r2SCAN+rVV10 predicts that Ba2Pd2Ge (space group Fdd2) has a mass density of 7.25 g/cm3, an energy above the convex hull of competing phases of 11 meV/atom, a cohesive energy of 4.19 eV per atom and a DOS(E_F) of 0.08 per eV per atom. r2SCAN+rVV10 predicts that CuSe2 (space group I-42m, tetragonal) (no spin) has a mass density of 5.38 g/cm3, a cohesive energy of 3.19 eV per atom and a DOS(E_F) of 0.618 per eV per atom. r2SCAN+rVV10 gives Sr3Al2O6 (space group P21/c, monoclinic) a mass density of 4.02 g/cm3, an energy above the convex hull of competing phases of 48 meV/atom and a cohesive energy of 5.98 eV per atom. r2SCAN gives Hf4C3 (space group C2/c, monoclinic) a mass density of 12.47 g/cm3, an energy above the convex hull of competing phases of -5 meV/atom, a cohesive energy of 7.94 eV per atom and a DOS(E_F) of 0.25 per eV per atom. r2SCAN predicts that RbPtSi (space group Pnma) has a mass density of 5.28 g/cm3, an energy above the convex hull of competing phases of 134 meV/atom, a cohesive energy of 4.13 eV per atom and a DOS(E_F) of 0.29 per eV per atom. r2SCAN predicts that Bi14WO24 (space group P1, triclinic) has a mass density of 8.70 g/cm3, an energy above the convex hull of competing phases of 5 meV/atom and a cohesive energy of 4.18 eV per atom. r2SCAN+rVV10 predicts that HgZnPb2Sb4 (space group I-4) has a mass density of 7.09 g/cm3, an energy above the convex hull of competing phases of 114 meV/atom, a cohesive energy of 2.40 eV per atom and a DOS(E_F) of 0.12 per eV per atom. r2SCAN predicts that Ba4GaO (space group P21/m, monoclinic) has a mass density of 4.27 g/cm3, an energy above the convex hull of competing phases of 38 meV/atom, a cohesive energy of 3.36 eV per atom and a DOS(E_F) of 0.46 per eV per atom. r2SCAN gives MgAg3Sn (space group Cmcm, orthorhombic) a mass density of 8.19 g/cm3, an energy above the convex hull of competing phases of 44 meV/atom, a cohesive energy of 2.78 eV per atom and a DOS(E_F) of 0.27 per eV per atom. r2SCAN predicts that Cu2Au2Zn7 (space group C2/m) has a mass density of 10.21 g/cm3, an energy above the convex hull of competing phases of 14 meV/atom, a cohesive energy of 2.40 eV per atom and a DOS(E_F) of 0.20 per eV per atom. PBEsol gives HfNb5C6 (space group C2/m, monoclinic) a mass density of 8.84 g/cm3, an energy above the convex hull of competing phases of 8 meV/atom and a DOS(E_F) of 0.35 per eV per atom. r2SCAN+rVV10 gives Cd31Be8TaTe40 (space group P1, triclinic) a mass density of 5.80 g/cm3, an energy above the convex hull of competing phases of 51 meV/atom and a cohesive energy of 2.71 eV per atom. r2SCAN gives Ca2PtRhO6 (space group P21/c, monoclinic) a mass density of 6.90 g/cm3, an energy above the convex hull of competing phases of 41 meV/atom and a cohesive energy of 5.05 eV per atom. When Tb (hcp, P63/mmc) is measured, the density is 8.27 g/cm³. r2SCAN predicts that fcc Tb has a mass density of 8.28 g/cm3 and a DOS(E_F) of 1.256 per eV per atom. r2SCAN gives MgAu5 (space group P-62m, hexagonal) a mass density of 16.01 g/cm3, an energy above the convex hull of competing phases of 20 meV/atom, a cohesive energy of 3.40 eV per atom and a DOS(E_F) of 0.26 per eV per atom. r2SCAN+rVV10 predicts that Ca2CdBi2 (space group Cmc21, orthorhombic) has a mass density of 6.60 g/cm3, an energy above the convex hull of competing phases of -8 meV/atom and a cohesive energy of 2.98 eV per atom. r2SCAN+rVV10 predicts that SbN (space group Pnma, orthorhombic) (no spin) has a mass density of 5.96 g/cm3 and a cohesive energy of 3.49 eV per atom. r2SCAN gives CaMn4O8 (space group P21/c) a mass density of 4.59 g/cm3, an energy above the convex hull of competing phases of -5 meV/atom and a cohesive energy of 5.20 eV per atom. r2SCAN predicts that KPd5As3 (space group Cmcm, orthorhombic) has a mass density of 7.83 g/cm3, an energy above the convex hull of competing phases of -19 meV/atom, a cohesive energy of 3.80 eV per atom and a DOS(E_F) of 0.44 per eV per atom. r2SCAN predicts that KHo(CO3)2 (space group C2/c, monoclinic) has a mass density of 4.19 g/cm3 and an energy above the convex hull of competing phases of -49 meV/atom. r2SCAN+rVV10 gives ZnZrNb2O8 (space group P2) a mass density of 5.63 g/cm3, an energy above the convex hull of competing phases of 19 meV/atom and a cohesive energy of 6.60 eV per atom. r2SCAN predicts that Pd14AgSb (space group I4/mmm) has a mass density of 11.65 g/cm3, an energy above the convex hull of competing phases of 0 meV/atom, a cohesive energy of 4.06 eV per atom and a DOS(E_F) of 1.17 per eV per atom. r2SCAN+D4 gives TaNbW2S8 (space group Pmm2, orthorhombic) a mass density of 6.54 g/cm3, an energy above the convex hull of competing phases of 18 meV/atom and a DOS(E_F) of 0.36 per eV per atom. r2SCAN gives Sc2Ni3P4 (space group P-4m2, tetragonal) a mass density of 5.18 g/cm3, an energy above the convex hull of competing phases of 11 meV/atom, a cohesive energy of 4.99 eV per atom and a DOS(E_F) of 0.31 per eV per atom.